Q: What does r²SCAN+rVV10 give for monoclinic RbKVSe2S (space group C2/m)?
A: The effective mass mn* for electrons 15° away from [101] is 1.3 mₑ, the effective mass mn* for electrons 7° away from [10−1] is 3.0 mₑ and the electron effective mass me* along the b direction is 4.8 mₑ.

Q: What does r²SCAN+rVV10 give for orthorhombic Tl2Pa2Se5 (space group Cmce)?
A: The me* along c is 2.1 mₑ, the electron effective mass me* along the b direction is 5.8 mₑ and the me* along a is 12 mₑ.